Simulation summary

Mo substituting for Ni at the Σ5 (310)[001] symmetric tilt grain boundary in CsCl-type NiAl, 1.29 solute atoms per nm² by r2SCAN => shortest Mo-Al distance 2.63 Å, shortest Mo-Ni distance 2.84 Å, expansion normal to the boundary, relative to the clean one 0.07 Å
interstitial O at the 180° domain wall on (010) in polar orthorhombic (Pca21) Hf0.5Zr0.5O2, wall propagation by O passage through the cation plane, tetragonal mode flipped with zero polar-layer shift (local Pbca stacking), (001)-layered cations, defect charge -2, located at (0.5, 0, 1) of the nonpolar prototype cell, areal defect density 1/(53 Å²) by r²SCAN+rVV10 (remark: not checked against measurements) => barrier for the same area of wall without the defect 0.743 eV
amorphous In-Zn oxide (In:Zn = 1:1), Zn atom (neighbours O at 1.88, 1.90, 1.94 and 2.22 Å; H at 1.85 Å; nearest metal Zn at 2.88 Å; 1.85 Å from the defect) at interstitial H (charge 0; as H on metal; nearest metals Zn at 1.8 Å, Zn at 1.8 Å, In at 3.6 Å, In at 3.6 Å and Zn at 3.6 Å) by HSE06 on r²SCAN geometries (remark: a learned potential made the glass; this form is never the stable one in HSE06) => net s spin on the atom (in its PAW sphere) -0.010 electrons, net p spin on the atom (in its PAW sphere) 0.003 electrons, net d spin on the atom (in its PAW sphere) 0.052 electrons
In-Ga-Zn oxide (amorphous, 1:1:4 metal atomic ratio), Zn atom (neighbours O at 1.97, 2.01 and 2.02 Å; H at 1.62 Å; nearest metal Zn at 2.82 Å; 1.62 Å from the defect) at an O vacancy holding two H (charge 0; as two H on metals; the missing O was bonded to 1 In and 3 Zn; nearest metals Zn at 1.9 Å, Zn at 2.1 Å, Zn at 2.3 Å, In at 2.6 Å and Zn at 3.1 Å) by LAK on r²SCAN geometries (remark: such values missed their lab check; a learned potential made the glass; the sign means little, as η is near 1) => quadrupole coupling C_Q of ⁶⁷Zn 10.4 MHz, field-gradient asymmetry η 0.95
Mg-doped polar orthorhombic Hf$_{0.5}$Zr$_{0.5}$O$_2$ (Pca2₁) with Mg on 3.12% of cation sites and charge-compensating vacancies on 1.56% of O sites, (001) thin film under 0% biaxial strain, one quasirandom Zr$_{16}$Hf$_{15}$MgO$_{63}$ supercell by HSE06 on r²SCAN+rVV10 geometries (remark: not checked against measurements) => calculated band gap (counting any defect levels) 5.2 eV
loss of one H atom from adsorbed CH$_3$OH to the Pt(111) surface, leaving CH$_3$O* and H* by optB88-vdW//rev-vdW-DF2 (remark: the same calculation in rev-vdW-DF2 missed its lab check) => activation barrier from the adsorbed reactant 0.83 eV, energy of the transition state relative to the gas-phase reactant 0.23 eV
aqueous cleavage of the Si-H bond of Si(SiH3)(CH3)(OH)-H (a cluster model of silicon with carbon) by OH⁻, microsolvated by 3 extra waters, 1 mol/L etchant, associative route by LC-ωPBE-D3(BJ)/SMD//B3LYP-D4 (remark: this method missed its lab check; the change with temperature is unreliable) => log10 of the Eyring rate per bond in s⁻¹ (80 °C, 1 mol/L of etchant) 2.9
diffusion of the Cu vacancy along the (112)[1-10] symmetric tilt grain boundary in θ-CuAl2 by r2SCAN (remark: not checked against measurements) => segregation energy from the same defect in bulk CuAl2 (negative if bound) -0.79 eV
amorphous In-Ga-Zn oxide (In:Ga:Zn = 1:1:2), O atom (bonded to 1 Ga and 2 Zn; 3.77 Å from the defect) at interstitial H (charge +1; as a hydroxyl; nearest metals Ga at 2.5 Å, Zn at 2.6 Å, Zn at 2.6 Å, Ga at 2.7 Å and In at 2.7 Å) by HSE06 on r²SCAN geometries (remark: such values missed their lab check; a learned potential made the glass) => quadrupole coupling C_Q of ¹⁷O 5.09 MHz
non-crystalline HfO$_2$ layer over a non-crystalline InGaZnO$_4$ underlayer, O atom (bonded to 1 Ga at 1.89 Å, 1 Zn at 1.90 Å and 2 In at 2.24 to 2.38 Å; 6.4 Å into the amorphous InGaZnO4 from the interface) in a stack by PBEsol ΔSCF on HSE06 geometries (remark: atoms' shifts narrowly missed their lab check; one small model of the interface) => core-level O 1s binding-energy shift (relative to the mean line inside the amorphous InGaZnO4) 0.46 eV, initial-state part of the O 1s shift (relative to the mean line inside the amorphous InGaZnO4) 0.50 eV, final-state (screening) part of the O 1s shift (relative to the mean line inside the amorphous InGaZnO4) -0.04 eV
α-cristobalite SiO$_2$(101) surface with 4.9 single silanol groups per nm², gain peak (mostly the antisymmetric deformation of CH3 bonded to O) in the infrared difference spectrum (after less before, reacting groups only, field normal to the surface, 20 cm-1 line width) of the step O-H* + Hf(OMe)4 → O-Hf(OMe)3* + MeOH, 1.6 nm² supercell by r²SCAN+rVV10 (remark: not checked against measurements; the product may have lower forms) => infrared intensity gained (per cell, as that of one line of the same height) 8.5 km/mol
4H-SiC [P63mc], vacancy of C next to a vacancy of C, on the hexagonal site of C and the quasi-cubic site of C, net spin 0 μB at charge +2 and 1 μB at charge +1 by HISS (remark: such values missed their lab check) => vertical emission energy if radiative (electron capture at charge +2) 1.47 eV, vertical photoionization energy (electron release from charge +1) 2.68 eV, vertical emission energy if radiative (hole capture at charge +1) 1.00 eV, vertical photoionization energy (hole release from charge +2) 2.21 eV
otherwise H-covered Si(111), band of the Si-H stretch of SiH bonded to three Si (one mode per cell) at the reacting site after the step GeH4(g) → GeH3* + H* (at two neighbouring top atoms (bare Si and bare Si)), 1.2 nm² cell by rev-vdW-DF2 (remark: not checked against measurements; the product may have lower forms) => infrared intensity (per cell, field normal to the surface) 11 km/mol
bare W(110) versus bare amorphous HfO2, initial uptake of tetrakis(dimethylamido)hafnium with no inhibitor, precursor at 10 Pa by transition-state theory on rev-vdW-DF2//r²SCAN+rVV10 (no better than guessing on published processes) (remark: this method missed its lab check on sticking probabilities; first steps on ideal surfaces, not a film's selectivity; one patch of a glass that a learned potential made; this approach missed its lab check on selectivity; uptake on W(110) may be too high; uptake on bare HfO2 may be too high) => log10 of the uptake rate on W(110) over that on bare HfO2 (150 °C) 0.0, log10 of the uptake rate on W(110) over that on bare HfO2 (250 °C) 0.0, log10 of the uptake rate on W(110) over that on bare HfO2 (350 °C) 0.0
aqueous Si-C bond breaking by two HF etchant molecules in the Si(OSiH$_3$)$_3$-CH$_3$ cluster model of low-k carbon-doped oxide, associative alternative to the most favorable pathway found, 1 M etchant as a preformed complex, 3 added explicit waters by ωB97M-V/C-PCM//B3LYP-D4 (remark: this method missed its lab check) => Gibbs energy barrier at 25 °C (largest rise from the reactants or any minimum reached first) 193.3 kJ/mol
the gas-phase reaction SnMe3(OEt) → SnMe2(OEt) + Me by a collision-limit estimate on PBE0-D3(BJ) (remark: not checked against measurements) => log10 of an upper bound on the high-pressure rate constant in s⁻¹ (200 °C) -12.3, log10 of an upper bound on the high-pressure rate constant in s⁻¹ (300 °C) -7.0, log10 of an upper bound on the high-pressure rate constant in s⁻¹ (400 °C) -3.2
water molecule taken up intact or as two OH groups by a loosely packed amorphous InGaZnO$_4$ network of density 5.53 g/cm³, at a site beside a void where it rests at charge 0 as two hydroxyls, with O bonded to In at 2.11 Å, In at 2.16 Å, and O bonded to Ga at 1.89 Å, Zn at 2.02 Å by HSE06 (remark: a learned potential made the glass; not checked against measurements, and a related check on crystals missed; one site in one model) => energy as two hydroxyls less that as the whole molecule -0.81 eV
Σ59 (553)[1-10] symmetric tilt grain boundary in CsCl-type IrAl by r2SCAN => shortest Al-Al distance 2.50 Å, shortest Al-Ir distance 2.41 Å, shortest Ir-Ir distance 2.75 Å
gas-phase dissociative electron attachment e⁻ + LaCl2(OMe) → LaCl2 + OCH3⁻ by PBE0-D3(BJ)//ωB97X-D3(BJ) (remark: not checked against measurements) => thermochemical threshold energy at 0 K 3.40 eV
perovskite SrTiO3 with 1 N for O and 1 F for O in 4 formula units, lowest arrangement found, stress-free, space group Pm, pseudocubic axes a ≤ b ≤ c by LDA (remark: not checked against measurements; functionals give different space groups) => lattice constant a 3.839 Å, lattice constant b 3.862 Å, lattice constant c 3.917 Å, volume per formula unit 58.08 Å³, mean bond angle at the anions that join octahedra 168.4 degrees
SiF3N(CH3)2 adsorbed on Si-terminated tetragonal WSi2(112) by rev-vdW-DF2 (remark: this method missed its lab check) => adsorption energy (negative if bound) -0.84 eV, formation energy (against CH4(g), NH3(g), SiH4(g), HF(g) and H2(g)) -3.41 eV
rutile SnO2 [P42/mnm], Fe on Sn's site, charge -1, spin 5/2, about D2h symmetry by DD-PBE0 on HSE06 geometries => net spin on all the Fe atoms 4.34 electrons, net spin on all the O atoms 0.63 electrons, net spin on all the Sn atoms 0.03 electrons
ZrSiO$_4$ [I4$_1$/amd], arsenic in an interstitial position (As$_\text{i}$), in the most stable geometry along its diffusion pathway by HSE06 (remark: a rival form or path lies close; not checked against measurements) => lowest principal value of the elastic dipole (positive if it expands the crystal) (charge -1, Fermi level at the valence band top) 18.5 eV, middle principal value of the elastic dipole (positive if it expands the crystal) (charge -1, Fermi level at the valence band top) 21.4 eV, highest principal value of the elastic dipole (positive if it expands the crystal) (charge -1, Fermi level at the valence band top) 27.3 eV
SiO on Al-terminated gamma-TiAl(110) by rev-vdW-DF2 (remark: some starts fell apart, so it may be short-lived) => zero-point energy change on adsorption 0.03 eV, net Bader charge on the adsorbate -2.15 e, work function change on adsorption (one adsorbate per 1.37 nm²) 0.07 eV, highest harmonic wavenumber of the adsorbate 413 cm-1